crystal & symmetry & system & method & remark & result \\
\hline
wurtzite AlN & - & carbon–titanium defect pair (C_N–Ti_Al), charge +1, spin 1/2, about C3v symmetry, nucleus: N with 1 Ti at 1.92 Å and 3 Al at 1.92 to 1.93 Å, 3.15 Å from the atom with the most spin, mean of 3 alike & PBEsol on HSE06 geometries & - & ¹⁴N isotropic hyperfine coupling constant -0.49 MHz; ¹⁴N anisotropic hyperfine constant b (A∥ = a + 2b) 0.07 MHz; quadrupolar coupling constant CQ for nitrogen-14 -0.50 MHz; spin-up minus spin-down electron count in the atom's Voronoi cell -0.003 electrons \\
BN & F-43m & Mg on B's site next to Mg on B's site, charge 0, spin 1, about C2v symmetry, nucleus: N with 3 B at 1.51 to 1.53 Å and 1 Mg at 1.84 Å, 2.75 Å from the atom with the most spin, mean of 2 alike & HSE06 & probably depends on the cell's size & ¹⁴N isotropic hyperfine coupling constant 3.15 MHz; ¹⁴N anisotropic hyperfine constant b (A∥ = a + 2b) 3.62 MHz; quadrupolar coupling constant CQ for nitrogen-14 -2.25 MHz; η 0.07; spin-up minus spin-down electron count in the atom's Voronoi cell 0.126 electrons; s-orbital spin population in the atom's PAW sphere 0.004 electrons \\
beta-Si3N4 & P6_3/m, hexagonal & vanadium-on-silicon substitution, charge 0, spin 1/2, about Cs symmetry, nucleus: N with 2 Si at 1.72 Å and 1 V at 1.87 Å, 1.87 Å from the atom with the most spin & HSE06 & - & ¹⁴N isotropic hyperfine coupling constant -4.06 MHz; ¹⁴N anisotropic hyperfine constant b (A∥ = a + 2b) 1.82 MHz; quadrupolar coupling constant CQ for nitrogen-14 -1.67 MHz; η 0.64; spin-up minus spin-down electron count in the atom's Voronoi cell 0.025 electrons; s-orbital spin population in the atom's PAW sphere -0.001 electrons \\
wurtzite GaN & P63mc & Li on Ga's site next to interstitial H, charge 0, spin 1/2, about Cs symmetry, nucleus: N with 4 Ga at 1.94 to 1.96 Å, 3.0 Å from the atom with the most spin, mean of 2 alike & DD-PBE0 on HSE06 geometries & - & ¹⁴N isotropic hyperfine coupling constant 3.28 MHz; ¹⁴N anisotropic hyperfine constant b (A∥ = a + 2b) 3.02 MHz; quadrupolar coupling constant CQ for nitrogen-14 0.31 MHz; spin-up minus spin-down electron count in the atom's Voronoi cell 0.054 electrons \\